First-principles data

TiSi₂C₃ in P6₃mc / HSE06 / theoretical bandgap: 1.88 eV
NbWMo in Fmm2 / SevenNet-l3i5 (machine-learned potential) / ΔH_f: -0.09 eV atom⁻¹
SnSSe, free-standing 2D crystal, two layers, turned 180°, Se over S / revPBE+D3 (remark: doubtful) / electron affinity (EA): 6.06 eV
SnZnTe₂, free-standing 2D crystal, two layers, turned 180°, Te over a hollow / PBEsol+D3(BJ) / theoretical lowest direct band-gap energy E_dir: 0.784 eV
In₂TeSe, free-standing 2D crystal, two layers, parallel, Se over a hollow / r2SCAN (remark: doubtful) / ionisation energy: 5.29 eV
MnSSe in P2/m / rev-vdW-DF2 / ΔH_f: -0.57 eV atom⁻¹
MnFe6Co in Amm2 / LDA (remark: doubtful: it includes the strain energy of another functional's geometry) / ΔH_f: 0.06 eV atom⁻¹
HfSeS in P3m1, 3 + 3 superlattice / PBE+D3(BJ) / average volume per atom: 22.9 Å³ per atom
PbI₂, free-standing 2D crystal, two layers, parallel, I over I / PBE+D3(BJ) / ionisation energy: 6.21 eV
Li2MgAg in P4/mmm, 1 + 1 superlattice / PBE / bulk modulus K: 33 GPa
Sb₂SeTe₂, free-standing 2D crystal / PBE+D3 (remark: doubtful) / electron affinity (EA): 4.55 eV
Al₃PAsSb in P3m1 / r2SCAN+D3(BJ) (remark: doubtful: it includes the strain energy of another functional's geometry) / ΔH_f: -0.45 eV atom⁻¹
InGaS₂, free-standing 2D crystal, two layers, parallel, S over a hollow / PBE+D3 / theoretical bandgap: 1.48 eV
Al₂SeS, free-standing 2D crystal, two layers, parallel, Se over a hollow / HSE06 / theoretical lowest direct band-gap energy E_dir: 3.333 eV
Sr₄As₂O in I4/mmm / MACE-MPA-0+D3(BJ) (machine-learned potential) / average volume per atom: 27.0 Å³ per atom
HgZnSeS in R3m, 2 + 2 superlattice / PBE / average volume per atom: 25.2 Å³ per atom
TaNbAsP in Pmm2, 2 + 2 superlattice / PBEsol / average volume per atom: 16.3 Å³ per atom
YNbN₂S in P-6m2 / PET-MAD-S 1.6 (machine-learned potential) / ΔH_f: -1.65 eV atom⁻¹
Sn2S2TeSe in P3m1, 1 + 1 superlattice / PBE+D3(BJ) / density of states within about 0.4 eV of the Fermi energy: 0.266 states/eV per atom / G_VRH: 14.92 GPa / E_Hill: 38.81 GPa / elastic stiffness c11: 81.09 GPa / elastic stiffness c12: 33.87 GPa / elastic stiffness c13: 17.66 GPa
Mg₆SSe₅ in Cm / PBEsol / ΔH_f: -1.25 eV atom⁻¹
TiN / r2SCAN / ΔH_f: -1.96 eV atom⁻¹; vs measured: formation enthalpy = -336.4 kJ/mol (cubic, 298 K)
NbS₂, free-standing 2D crystal, two layers, parallel, S over a hollow / PBE+D3(BJ) / density of states within about 0.2 eV of the Fermi energy: 0.850 states/eV per atom / bilayer binding energy: 0.527 J/m2
Bi2Se3, sheet, two layers, turned 180°, Se over Se / HSE06 / ionisation energy: 6.08 eV
InSe, free-standing 2D crystal, two layers, turned 180°, Se over In / PBE+D3(BJ) / electron affinity (EA): 4.55 eV